We ran optB88-vdW//rev-vdW-DF2 on the reaction Ir(CH2CHCHCH2)(Cp)* + H* → Ir(CH2CHCHCH2)* + CpH* on Ir(100) (remark: this method puts whole depositions too far uphill) and found that its reaction energy for separately adsorbed reactants and products is -3.74 eV. When the reaction Me* → CH2* + H* (ligand's decomposition on a metal; following CH4 → Me* + H) on W(110) clean surface (1.13 nm² cell) is calculated with r2SCAN+rVV10 (remark: not checked against measurements), the reaction energy is -0.37 eV and the ΔE$_r$ to the product at the lowest-energy site found is -0.52 eV. When the reaction Ru(acac)2(CO)2* → Ru(acac)2(CO)* + CO* on Ru(10-15) (acac: acetylacetonate) is calculated with optB88-vdW//rev-vdW-DF2 (remark: this method puts whole depositions too far uphill), the reaction energy for separately adsorbed reactants and products is -2.16 eV. When the step Si$_3$H$_8$* → SiH$_3$SiH$_2$SiH$_2$* + H* on EtCp-precovered NiSi(111) (Ni/Si termination, 1.9 EtCp nm⁻²) (1.54 nm² cell) is calculated with rev-vdW-DF2 (remark: not checked against measurements), the reaction energy for separately adsorbed reactants and products is -1.18 eV. When the reaction Ti-O + HF → Ti-F + H-O of one molecule with one Ti-O bond in a-SrTiO$_3$ (at one 1.8 Å bond picked as typical, with the attacked Ti bonded to 4 O, and the leaving O to 1 Ti and 4 Sr at angles of 83°, 86°, 106° and 120° to the bond) is calculated with rev-vdW-DF2 on r2SCAN+rVV10 geometries (remark: the same calculation in r2SCAN+rVV10 missed its lab check on reaction energies; a learned potential made the glass; other bonds change too; the search is unsure in glasses with a metal; the molecule falls apart with no barrier; the attacked bond doesn't fully break), the ΔE$_r$ with respect to the isolated gas molecule and the empty glass host (exothermic if < 0) is -0.51 eV. When the reaction Zn-O + NH3 → Zn-NH2 + H-O of one molecule with one Zn-O bond in a-InGaZnO$_4$ (at one 1.97 Å bond picked as typical, with the attacked Zn bonded to 5 O, and the leaving O to 1 Ga, 1 Zn and 1 In at angles of 99° and 126° to the bond) is calculated with r2SCAN+rVV10 (remark: this method missed its lab check on reaction energies; a learned potential made the glass; other bonds change too; the search is unsure in glasses with a metal; the attacked bond doesn't fully break), the ΔE$_r$ with respect to the isolated gas molecule and the empty glass host (exothermic if < 0) is 1.37 eV. When HCOOH* → HCOO* + H* on Mo(110) already carrying 7.1 × 10¹⁴ CO/cm² (1.12 nm² cell) is calculated with r2SCAN+rVV10//rev-vdW-DF2 (remark: not checked against measurements), the reaction energy for separately adsorbed reactants and products is -0.89 eV. We ran r2SCAN on r2SCAN+rVV10 geometries on the reaction Ge-Se + H2O → Ge-OH + H-Se of one molecule with one Ge-Se bond in a-GeSe$_2$ (at one 2.36 Å bond picked as typical, with the attacked Ge bonded to 4 Se, and the leaving Se to 2 Ge at an angle of 95° to the bond) (remark: the same calculation in r2SCAN+rVV10 missed its lab check on reaction energies; a learned potential made the glass; other bonds change too) and found that its ΔE$_r$ with respect to the isolated gas molecule and the empty glass host (exothermic if < 0) is 0.52 eV. We ran RPBE//r2SCAN+rVV10 on the etch step (*N)2(*NH)SiCl + H2O(g) → (*N)2SiCl(OH)···*NH2 (H2O adding across the Si-N back bond (to *NH)) on β-Si3N4(0001) with 6.0 Cl and 6.0 NH per nm² (1.50 nm² cell) (remark: not checked against measurements; other bonds change too; the product isn't quite the equation's) and found that its reaction energy from separated reactants to product is 0.65 eV. We ran rev-vdW-DF2//r2SCAN+rVV10 on the reaction O-H* + Sb(OEt)3 → O-Sb(OEt)2* + EtOH (first ligand exchange) on hydroxylated HfO$_2$ (monoclinic) (-111), 2.3 terminal + 2.3 bridging OH/nm^2 (1.31 nm² cell) (remark: not checked against measurements) and found that its energy change from the separated reactants to the separated products, at the energetically preferred site found is -1.52 eV. We ran RPBE//rev-vdW-DF2 on the reaction CH3C(N)NCH2O* + O* → CH3C(N)NCHO* + OH* on Cu(111) (remark: not checked against measurements) and found that its reaction energy for separately adsorbed reactants and products is -1.10 eV. When the AlCl₃* → AlCl₂* + Cl* step on Al-terminated D0₂₃-ZrAl₃(110) is calculated with rev-vdW-DF2 (remark: this method puts whole depositions too far uphill), the reaction energy for separately adsorbed reactants and products is -0.02 eV. We ran RPBE//rev-vdW-DF2 on the reaction SiBr2I2* → SiBr2I* + I* on Mo/Si-terminated tetragonal MoSi2(110) (remark: not checked against measurements) and found that its reaction energy for separately adsorbed reactants and products is -0.72 eV. When the reaction NH3* + O* → NH2* + OH* on Si-terminated ZrSi2(021) (axes c < a < b) is calculated with rev-vdW-DF2 (remark: not checked against measurements), the reaction energy for separately adsorbed reactants and products is -0.47 eV. When the reaction Se-Se + H2 → Se-H + H-Se of one molecule with one Se-Se bond in a-As$_2$Se$_3$ (at one 2.37 Å bond picked for a low product, with the attacked Se bonded to 1 Se and 1 As, and the leaving Se to 1 Se and 1 As at an angle of 97° to the bond) is calculated with r2SCAN+rVV10 (remark: this method missed its lab check on reaction energies; a learned potential made the glass), the ΔE$_r$ with respect to the isolated gas molecule and the empty glass host (exothermic if < 0) is 0.00 eV. We ran PBE0-D3(BJ) on r2SCAN+rVV10 geometries on the reaction B-O + HCl → B-Cl + H-O of one molecule with one B-O bond in Si$_{30}$B$_8$O$_{72}$ glass (a borosilicate with cation ratio B:Si = 4:15) (at one 1.36 Å bond picked as typical, with the attacked B bonded to 3 O, and the leaving O to 1 B and 1 Si at an angle of 143° to the bond) (remark: the same calculation in r2SCAN+rVV10 missed its lab check on reaction energies; the glass is a bond-switching model) and found that its ΔE$_r$ with respect to the isolated gas molecule and the empty glass host (exothermic if < 0) is 0.68 eV. We ran rev-vdW-DF2 on the reaction Hf(N(CH3)2)3(Cp)* → Hf(cyclo[CCHCHCHCH])(N(CH3)2)3* + H* on Si-terminated HfSi(210) (axes b < c < a) (remark: this method puts whole depositions too far uphill; an adsorbate's ring lies on the surface, and has nearly left its metal) and found that its reaction energy for separately adsorbed reactants and products is -1.24 eV. We ran rev-vdW-DF2 on *Al(CH$_3$)$_2$ClI + *Cu → *Al(CH$_3$)ClI + *Cu(CH$_3$) on CuAl$_2$(101) (θ phase, Al/Cu-terminated) (remark: this method puts whole depositions too far uphill) and found that its reaction energy for separately adsorbed reactants and products is -0.10 eV. We ran ωB97M-V//r2SCAN+rVV10 on the reaction PH3(g) + CH3* → PH2* + CH4(g) (exchange with a surface group; the molecule's H atom bonds to the surface group's C atom, and the rest of the molecule stays on the surface) at a surface Ga atom at the trench's edge on β2(2×4) GaAs (001) slab with an otherwise bare surface (a neighbouring As bears H, 2.55 nm² cell) (remark: not checked against measurements) and found that its reaction energy ΔE, separated reactants → separated products is -0.14 eV, its energy change from the separated reactants to the separated products, at the energetically preferred site found is -0.68 eV, its E(adsorbed products) − E(separated reactants), before desorption is -0.40 eV and its desorption energy of the gas-phase product is 0.26 eV. When the reaction Ga-O + H2 → Ga-H + H-O of one molecule with one Ga-O bond in a-Ga$_2$O$_3$ (mean over 3 typical bonds) is calculated with r2SCAN on r2SCAN+rVV10 geometries (remark: the same calculation in r2SCAN+rVV10 missed its lab check on reaction energies; a learned potential made the glass; the search is unsure in glasses with a metal; reducing the cations instead may be far more favourable; at some sites the attacked bond doesn't fully break), the ΔE$_r$ with respect to the isolated gas molecule and the empty glass host (exothermic if < 0) is 1.17 eV. We ran RPBE//rev-vdW-DF2 on the reaction AlH2(EtCp)* → AlH(EtCp)* + H* on Al-terminated Ni2Al3(10-11) (remark: this method puts whole depositions too far uphill; an adsorbate's ring lies on the surface, and has nearly left its metal) and found that its reaction energy for separately adsorbed reactants and products is -0.77 eV. When the reaction Ga(CH3)2* + H* → GaCH3* + CH4(g) (elimination from an adsorbed fragment; the group's CH3 leaves with the other site's H) at two bonded surface atoms (Ge-Ga(CH3)2 and Ge-H) on Ge(110) surface with all other surface sites capped by H (1.36 nm² cell) is calculated with ωB97M-V//r2SCAN+rVV10 with a CCSD(T) cluster correction (remark: not checked against measurements), the overall reaction energy, products separated is 0.94 eV, the reaction energy to the adsorbed products, before desorption is 0.73 eV and the desorption energy of the gas-phase product is 0.20 eV. We ran optB88-vdW//rev-vdW-DF2 on SiIOCH(CH$_3$)$_2$(a) → CH$_3$CH(CH$_3$)O(a) + SiI(a), Ti$_5$Si$_3$(0001), Si/Ti termination (remark: not checked against measurements; the program warned about an electronic state) and found that its reaction energy for separately adsorbed reactants and products is -0.67 eV. When the etch step H(g) → H (on the site's neighbour Si), with none of the surface's bonds parted (the first reaction of H• near the Ge-Si back bond of (*Ge)(*Si)GeH2; once the site has reacted with 1 H2) on (100) surface of Si$_{0.5}$Ge$_{0.5}$ in the 2×1 reconstruction with one H at each end of every dimer (near the site: one Si that starts bonded to Si at 2.35, Si at 2.37, Si at 2.38 and Ge at 2.39 Å, 1.22 nm² cell) is calculated with RPBE//r2SCAN+rVV10 (remark: not checked against measurements; one random arrangement of the alloy), the reaction energy from separated reactants to product is -0.64 eV.